DFT results

gas-phase dissociative ionization e⁻ + GaH2(OSiMe3) → GaH2⁺ + OSiMe3 + 2 e⁻ / ωB97M-V//ωB97X-D3(BJ) (remark: not checked against measurements) / thermochemical threshold E_th(0 K) 11.68 eV
pristine (010) facet of Pnma NiSi (smallest lattice constant b), Cl atom (in Cl2Ge; bonded to Ge, and to Si of the surface) of reacted GeCl4 (split into Cl3Ge (on Ni and Si) and Cl (on Si)), surface concentration Γ = 0.89 nm⁻² / RPBE ΔSCF on r2SCAN+rVV10 geometries (remark: not checked against measurements; the thin slab distorts; the surface is metastable, as it has a lower form; other products may be lower) / chemical shift of the chlorine 2p3/2 binding energy relative to chlorine bonded to germanium in GeCl₄ vapour, corrected by adding the work function of the adsorbate-free surface -2.76 eV
interstitial Mg in amorphous TiSi, relaxation started from the biggest holes in the network, averaged over sites / PBEsol on r2SCAN geometries (remark: not checked against measurements; a learned potential made the glass) / insertion energy relative to bulk Mg 1.15 eV
low-density amorphous InGaZnO₄ (5.53 g/cm³), O atom (bonded to 1 In and 2 Ga; 2.88 Å from the defect) at interstitial H (charge +1; as a hydroxyl; nearest metals Ga at 2.3 Å, Ga at 2.3 Å, Zn at 2.5 Å, In at 2.9 Å and In at 3.0 Å) / r2SCAN meta-GGA (remark: not checked against measurements; a learned potential made the glass; includes a lasting rearrangement of the glass; without the cell's charged background, about 0.2 eV higher per unit of positive charge; with the core hole its sign may differ) / ΔE_B(O 1s, initial state) with respect to the pristine-film O average 0.12 eV / O 1s binding energy shift without final-state effects, relative to the same atom in the absence of the defect 0.34 eV
transition state of the gas-phase oxidative addition Ru(cymene) + NH3 → RuH(cymene)(NH2), triplet path; cymene: p-cymene / ωB97X-D3(BJ) / magnitude of the imaginary vibrational frequency 1213 cm-1 / total Hirshfeld charge of the reactant 1 fragment 0.09 e / N_α − N_β on the first reactant fragment 1.59
amorphous phase of In-Ga-Zn-O with 5:1:6 cation stoichiometry, O atom (bonded to 2 In and 2 Zn; 2.77 Å from the defect) at interstitial H (charge +1; as a hydroxyl; nearest metals Zn at 2.6 Å, Zn at 2.6 Å, In at 2.6 Å, Zn at 2.8 Å and Zn at 2.8 Å) / r2SCAN meta-GGA (remark: such values missed their lab check; a learned potential made the glass; includes a lasting rearrangement of the glass) / oxygen-17 quadrupolar coupling C_Q -2.01 MHz / quadrupolar asymmetry 0.65
GaAl7N8 (space group Cm), Sb on Ga's site, an ordered alloy / r2SCAN meta-GGA / Sb site-projected magnetic moment inside the PAW augmentation sphere, defect charge -1 0.19 Bohr magnetons
step TiBr₄* + H* → TiBr₃* + HBr* on Al₃Ti(110) with Al termination / optB88-vdW//rev-vdW-DF2 (remark: this method puts whole depositions too far uphill; the program warned about an electronic state) / energy of reaction with all species adsorbed separately 1.61 eV
carbon-doped oxide (SiCOH) with one CH3 per Si (amorphous Si₂₂C₂₂O₃₃H₆₆ model), one N2 molecule, at the bottleneck of one simulation cell, centered 1.54 Å from the nearest atom of the unperturbed glass, shortest guest–host contact N···H 2.46 Å / r2SCAN+rVV10 (remark: not checked against measurements; the glass is a bond-switching model; the gas only turns or shifts at the saddle; the top is approximate, as no saddle converged) / overall permeation barrier along the optimal minimum-energy path (MEP) through the glass, referenced to the isolated gas species 0.42 eV / migration energy E_m (deepest site to the peak of the lowest-barrier path across the glass) 0.59 eV / zero-point vibrational energy correction to the permeation barrier height 0.03 eV
CCC(C)CCHC(C)O on Ru(101̄1) / optB88-vdW//rev-vdW-DF2 (remark: the same calculation in rev-vdW-DF2 missed its lab check) / formation energy referenced to gas-phase CH₄, H₂O and H₂ 9.86 eV
bixbyite In₂O₃ (space group Ia3̄), zirconium incorporated on the indium sublattice (Zr_In), Wyckoff position 24d, 6-fold coordinated by O, mean distance 2.19 Å, chemical potentials at the lowest formation energy: Δμ(Zr) = -5.1 eV, Δμ(In) = -0.02 eV (referenced to the elements) / r2SCAN with HSE06 band edges (remark: not checked against measurements) / formation energy at the VBM for charge state +1 -2.78 eV / defect formation energy E^f for a mid-gap Fermi level -1.48 eV
monoclinic HfO₂ (space group P2₁/c), selenium incorporated on the oxygen sublattice (Se_O), O site type: 4 × Hf at mean 2.20 Å, spin polarization 0 μB at q = +4 and 1 μB at q = +3, metastable minimum used for q = +3 / DD-r2SCAN (remark: it has rearranged away from the named sites; one charge is never the lowest (negative U); an unsure charge correction) / mass-weighted atomic displacement between the relaxed +4 and +3 charge states 4.29 amu^½ Å / max. atomic displacement, +4/+3 0.35 angstrom
an adlayer of CO on Si-terminated HfSi(210) (axes b < c < a), 1.07 nm² cell / RPBE//rev-vdW-DF2 (remark: not checked against measurements; a forced packing, past saturation) / ΔE_ads per adsorbate (mean, 15.0 nm^-2, negative = exothermic) -0.01 eV
the aqueous cleavage of the B-O bond of [B(OH)F2-OSiH3]⁻ (a cluster model of borosilicate glass) by water, 3 further explicit waters, in pure water, dissociative path / ωB97M-V/SMD//B3LYP-D4 (remark: this method missed its lab check; no saddle was found, so a constrained structure stands in for it) / electronic energy of the first transition state relative to the separated reactants (B-O breaks) 68.3 kJ/mol / relative electronic energy of TS2 (B–O bond forming, separated reactants = 0) 53.9 kJ/mol
gas-phase dissociative ionization e⁻ + RuCpEt → RuCp + C2H5⁺ + 2 e⁻ / B2GP-PLYP-D3(BJ)//ωB97X-D3(BJ) (remark: not checked against measurements) / thermochemical threshold E_th(0 K) 11.29 eV
Si(111), with one F on each top Si atom, etch step F2(g) → F (on a further Si) + F (on its neighbour Si and a further Si), with the surface's Si-Si parted (the first reaction of F2 near the Si-Si back bond of (*Si)3SiF), 1.15 nm² cell / RPBE//r2SCAN+rVV10 (remark: r2SCAN+rVV10 missed its lab check on barriers; another bond may react more easily) / E_a from the adsorbed state 0.46 eV / E_TS relative to the separated reactants 0.55 eV / activation energy of the reverse reaction 5.08 eV / overall energy barrier (largest energy rise from any state to any later state) 0.55 eV